Computed values

crystal & method & remark & zero-frequency dielectric constant \\
\hline
amorphous (In₀.₉₄Ga₀.₀₆)₂O₃ & DFT (r2SCAN) & a learned potential made the glass & 15.0 \\
amorphous SiAlOx (Si:Al = 62:38) & DFT (r2SCAN) & a learned potential made the glass & 4.98 \\
amorphous ZrLaAlOx (Zr:La:Al = 45:44:11) & DFT (r2SCAN) & a learned potential made the glass & 23.5 \\
amorphous (Zr₀.₅₇Hf₀.₄₃)O₂ & DFT (r2SCAN) & a learned potential made the glass & 23.0 \\
amorphous Al59Sr31Si10 oxide & DFT (r2SCAN) & a learned potential made the glass & 9.17 \\
amorphous Ge22Se72S6 & DFT (r2SCAN) & a learned potential made the glass & 7.20 \\
amorphous SiBZrOx (Si:B:Zr = 50:41:9) & DFT (r2SCAN) & a learned potential made the glass & 4.40 \\
amorphous In20Ge12As9Te59 & DFT (r2SCAN) & a learned potential made the glass & 24.0 \\